First-principles data

an SnS-type monolayer of GeS, at -2% biaxial strain, uniform polarization reversal at fixed lattice, s is the path length over all atoms | r²SCAN+rVV10 (remark: not checked against measurements) | metal off-centering along the armchair direction at s = 0.19 Å: 0.56 angstrom | metal off-centering along the armchair direction at s = 0.4 Å: 0.40 angstrom | metal off-centering along the armchair direction at s = 0.64 Å: 0.23 angstrom | metal off-centering along the armchair direction at s = 0.98 Å: 0.03 angstrom | metal off-centering along the armchair direction at s = 1.35 Å: 0.00 angstrom